{"formula": "W7Mo", "sg": "R-3m", "case": "(10-11) surface, sites: 1", "xc": "RPA, on RPBE's structures", "adsorption energy of H2O in the random phase approximation [eV]": -0.82, "adsorption energy of NH3 in the random phase approximation [eV]": -1.24, "H2O adsorption energy minus NH3 adsorption energy in the random phase approximation [eV]": 0.42}
{"formula": "L11 PdAg", "case": "(01-12) surface, sites: 1", "xc": "RPA, on RPBE's structures", "adsorption energy of H2O in the random phase approximation [eV]": -0.14, "adsorption energy of NH3 in the random phase approximation [eV]": -0.57, "H2O adsorption energy minus NH3 adsorption energy in the random phase approximation [eV]": 0.43}